Within band alignment (HSE06, as a correction to r2SCAN+rVV10), the (001) surface of BeZnAsI (P21/m) is found to have a margin for making hydrogen at pH 7 by HSE06 of 0.71 eV, a margin for making oxygen at pH 7 by HSE06 of 0.26 eV and a limiting margin for splitting neutral water by HSE06 at the most stable face of 0.26 eV.

monoclinic Nb₄O₁₁Tl₂ (100) (C2, #5) (against: water) was studied in band alignment (HSE06, as a correction to r2SCAN+rVV10), where its margin for making hydrogen at pH 7 by HSE06 equals 0.62 eV, its margin for making oxygen at pH 7 by HSE06 equals 1.15 eV and its limiting margin for splitting neutral water by HSE06 at the most stable face equals 0.62 eV.

Within band alignment (HSE06, as a correction to r2SCAN+rVV10), monoclinic InKS₂ (110) (C2/c, #15) (against: water) (remark: a learned potential puts a cut that couldn't be used 0.09 J/m² lower) is found to have a margin for making hydrogen at pH 7 by HSE06 of 1.13 eV, a margin for making oxygen at pH 7 by HSE06 of 0.96 eV and a limiting margin for splitting neutral water by HSE06 at the most stable face of 0.96 eV.

orthorhombic BaCdSe₄Si (110) (Ama2, #40) (against: water) was studied in band alignment (HSE06, as a correction to r2SCAN+rVV10), where its margin for making hydrogen at pH 7 by HSE06 equals 0.85 eV, its margin for making oxygen at pH 7 by HSE06 equals 0.98 eV and its limiting margin for splitting neutral water by HSE06 at the most stable face equals 0.85 eV.

The (11-20) surface of 6H-SiC (P63mc) (against: water) was studied in band alignment (HSE06, as a correction to r2SCAN+rVV10), where its margin for making hydrogen at pH 7 by HSE06 equals 0.42 eV, its margin for making oxygen at pH 7 by HSE06 equals 1.27 eV and its limiting margin for splitting neutral water by HSE06 at the most stable face equals 0.42 eV.

wurtz-stannite CdGeLi₂S₄ (010) (against: water) was studied in band alignment (HSE06, as a correction to r2SCAN+rVV10), where its margin for making hydrogen at pH 7 by HSE06 equals 0.86 eV, its margin for making oxygen at pH 7 by HSE06 equals 1.42 eV and its limiting margin for splitting neutral water by HSE06 at the most stable face equals 0.86 eV.

Within band alignment (HSE06, as a correction to r2SCAN+rVV10), monoclinic InKSe₂ (101) (C2/c, #15) (against: water) (remark: a learned potential puts a cut that couldn't be used 0.11 J/m² lower) is found to have a margin for making hydrogen at pH 7 by HSE06 of 1.02 eV, a margin for making oxygen at pH 7 by HSE06 of 0.28 eV and a limiting margin for splitting neutral water by HSE06 at the most stable face of 0.28 eV.

The (110) surface of MgCd2ZnGe4N8 (P-4) was studied in band alignment (HSE06, as a correction to r2SCAN+rVV10) (remark: from the mean of two faces 0.4 eV apart), where its margin for making hydrogen at pH 7 by HSE06 equals 0.40 eV, its margin for making oxygen at pH 7 by HSE06 equals 1.28 eV and its limiting margin for splitting neutral water by HSE06 at the most stable face equals 0.40 eV.